DFT results

formula & space group & system & method & electronic DOS in a window of about ±0.4 eV centered on the Fermi energy [states/eV per atom] \\
\hline
trigonal Ba1 Bi1 O6 Pt1 & P312, #149 & neutral Bi interstitial ($\mathrm{Bi_{i}}$), 27 atoms per supercell & r2SCAN+D3(BJ)-ATM & 0.002 \\
cubic Cu3 Sb1 Se4 & P$\bar{4}$3m, #215 & neutral Sb vacancy (VSb), 32 atoms per supercell & v2-sregTM & 0.612 \\